First-principles data

r2SCAN molecular dynamics predicts that a recoiling O atom in InGaZnO4 (layered, Ga/Zn-ordered structure, axes b < a < c, bonded to 3 In and 1 Zn, 182-atom cell at 0 K, kicked along [-0.12 -1 0.98], 48° from pointing at a bonded neighbour, on a line that passes 0.6 Å from the Ga atom 4.5 Å ahead, one trajectory after a recoil of 15.7 eV) (remark: may be off, as a trajectory didn't conserve energy well) has a distance of the primary knock-on atom (PKA) from its initial position at 28.19 fs of 2.57 angstrom, a distance of the primary knock-on atom (PKA) from its initial position at 41.06 fs of 3.17 angstrom, a distance of the primary knock-on atom (PKA) from its initial position at 62.84 fs of 3.67 angstrom, a distance of the primary knock-on atom (PKA) from its initial position at 93.63 fs of 3.66 angstrom, a distance of the primary knock-on atom (PKA) from its initial position at 138.73 fs of 3.46 angstrom and a distance of the primary knock-on atom (PKA) from its initial position at 209.39 fs of 3.70 angstrom.

r2SCAN molecular dynamics predicts that a recoiling N atom in BN [F-43m] (bonded to 4 B, 184-atom cell at 0 K, kicked about 3° off [110], 33° from pointing at a bonded neighbour, on a line that passes 0.1 Å from the N atom 2.5 Å ahead, one trajectory after a recoil of 29.7 eV) has a distance of the primary knock-on atom (PKA) from its initial position at 2.78 fs of 0.54 angstrom, a distance of the primary knock-on atom (PKA) from its initial position at 3.93 fs of 0.73 angstrom, a distance of the primary knock-on atom (PKA) from its initial position at 5.16 fs of 0.91 angstrom, a distance of the primary knock-on atom (PKA) from its initial position at 8.14 fs of 1.25 angstrom, a distance of the primary knock-on atom (PKA) from its initial position at 11.86 fs of 1.58 angstrom and a distance of the primary knock-on atom (PKA) from its initial position at 17.09 fs of 1.85 angstrom.

r2SCAN molecular dynamics gives a struck Mo lattice atom in MoS₂ (2H, 6-fold S-coordinated PKA, 150 atoms, T = 0 K, r2SCAN+rVV10 lattice constants, PKA direction [-1 0.52 0.48 0.11] at 36° to a bond, impact parameter 0.9 Å on the Mo atom 3.0 Å ahead, one run, E_PKA = 32.6 eV) a distance of the primary knock-on atom (PKA) from its initial position at 69.84 fs of 2.42 angstrom, a distance of the primary knock-on atom (PKA) from its initial position at 102.45 fs of 2.62 angstrom, a distance of the primary knock-on atom (PKA) from its initial position at 152.5 fs of 3.21 angstrom, a distance of the primary knock-on atom (PKA) from its initial position at 226.63 fs of 3.73 angstrom, a distance of the primary knock-on atom (PKA) from its initial position at 340.13 fs of 3.15 angstrom and a distance of the primary knock-on atom (PKA) from its initial position at 510.38 fs of 3.65 angstrom.